Calculated properties

tetragonal GeNb2SiSb2 [P-4m2, tetragonal], neutral niobium antisite on the antimony site, 24 atoms/cell by TM -> density of states within about 0.4 eV of the Fermi level 0.333 states/eV per atom
tetragonal CeSF [P4/nmm, tetragonal], (100)-oriented surface, 13.6 Å thin film by DFT (PBEsol) -> net magnetic moment 0.31 μB/atom
rhombohedral InSbO3 [R-3, rhombohedral], sheet, 1L nanosheet by rev-vdW-DF2 -> hole mass (harmonic mean over directions) 1.844 m_e
tetragonal Zn2Cd3Mg3S8 [P-4, tetragonal], silver substitutional on magnesium (site 1 of 2), sublattice concentration 1/6 by r2SCAN+D3(BJ) -> calculated widest gap near the Fermi level 2.063 eV, calculated gap between filled and empty levels 0.000 eV
orthorhombic PdCs2Te2 [Immm, orthorhombic], (100)-oriented surface, 6.1 Å thin film by r2SCAN meta-GGA -> mean distance to the nearest neighbour 3.064 Å, distance between the film's outermost nuclei 4.771 Å, shortest distance between two atoms 2.591 Å
tetragonal Rh4MgSr2Ge3 [P-4m2, tetragonal], neutral vacant germanium site (5-fold site), 30-atom cell, chemical potentials of the pure elements by r2SCAN meta-GGA -> formation energy 3.28 eV
monoclinic V2Ti2C3 [C2/m, monoclinic] by DFT-LDA -> density of states within about 0.2 eV of the Fermi level 0.406 states/eV per atom
orthorhombic MgCaSb2 [Pmmn, orthorhombic], (100)-oriented surface, 4.4 Å thin film by HSE06 hybrid DFT -> calculated band gap 0.92 eV
orthorhombic Y2LiNaF8 [Cmcm, orthorhombic], oxygen substitutional on fluorine (next to 1 Na and 2 Y), sublattice concentration 1/16 by HSE06 hybrid DFT -> lattice constant a 10.60 Å, lattice constant b 8.297 Å, lattice constant c 7.043 Å, mean distance from the doped site to its 3 nearest neighbours 2.255 Å, change in volume per atom 1.015 %
HfTiNi2 [P21/m], (010) surface, 9.9 Å film by r2SCAN+rVV10 -> surface energy 2.57 J/m2
monoclinic GaRbP [C2/m, monoclinic], (010)-oriented surface, 5.9 Å thin film by SevenNet-l3i5 (machine-learned potential) -> surface energy 0.24 J/m2
monoclinic Sr3Li4Si2N6 [C2/m, monoclinic], neutral lithium interstitial, 45-atom cell, chemical potentials of the pure elements by PBEsol+D3 (remark: doubtful: it includes the strain energy of another functional's geometry) -> formation energy 1.67 eV